Computed values

[PBEsol] LaRh2B2C [I4/mmm, no. 139]: density of electronic states g(E) within roughly 0.2 eV on either side of the Fermi level = 0.378 states/eV per atom
[PBEsol] AgAuSn [R3m, no. 160]: Debye temperature from elastic constants = 158.2 K
[PET-OMAD-S (machine-learned potential)] α-cristobalite GeO2 [P41212]: K0 = 19 GPa; vs lab value: GeO2 (amorphous): bulk modulus = 24 GPa (adiabatic)
[PBEsol] rock-salt BaSe [Fm-3m, no. 225]: calculated minimum direct band gap = 2.004 eV; vs lab value: smallest direct gap = 3.66 eV (NaCl type, single crystal, 2 K, direct gap at X point)
[PBEsol] Ni3CuIn2 [P-6m2, no. 187]: density of electronic states g(E) within roughly 0.2 eV on either side of the Fermi level = 0.489 states/eV per atom, modulus of rigidity (Hill average) = 56.13 GPa, E_VRH = 146.9 GPa, C11 = 217.9 GPa, C12 = 97.72 GPa, C13 = 75.05 GPa
[PBEsol] TaRuRhTi [P4mm, no. 99]: C13 = 176.8 GPa, C33 = 373.3 GPa, C44 = 78.25 GPa, ħω_p (directional average) = 5.300 eV, in-plane Drude plasma frequency = 5.172 eV, Drude ħω_p (c-axis component) = 5.546 eV
[PBEsol] WMoC [P3m1]: frequency of the lowest Γ-point optical mode (negative values denote imaginary frequencies) = 171.8 cm-1, ab-plane electron-phonon resistivity at 300 K = 14.72 micro-ohm cm, phonon-limited resistivity along the c axis at 300 K = 8.659 micro-ohm cm, electron-phonon interaction constant lambda = 0.490, electronic mean free path ℓ at 300 K = 6.676 nm
[PET-MAD-S 1.6 (machine-learned potential)] NbMo3 [P4/mmm, no. 123] (remark: without LO-TO splitting): highest-frequency Γ mode without LO–TO splitting = 228 cm-1
[PBEsol] HfVCSi [P4/mmm, no. 123], keeping the HfZrCSi lattice (remark: without LO-TO splitting): highest-frequency Γ mode without LO–TO splitting = 459 cm-1
[PBE0] LuVSe4 [I41/amd, no. 141]: calculated E_gap = 1.67 eV
[PBE] face-centered cubic Ag, at 1.5 gigapascals: Fermi-surface average of vF = 14.24 10⁵ m/s, ħω_p (directional average) = 9.292 eV, orientation-averaged ρλ product = 8.264 10⁻¹⁶ Ω m²; vs lab value: Ag (Fm-3m) at ambient pressure: plasma energy = 9.02 eV (Drude fit to optical data)
[PBEsol] CaPbSe2 [P4/mmm, no. 123]: density = 6.216 g/cm^3, average nearest-neighbor distance = 3.000 Å, mean bond length at the Ca site for 6-fold coordination = 3.002 Å, mean bond length at the Pb site for 6-fold coordination = 3.002 Å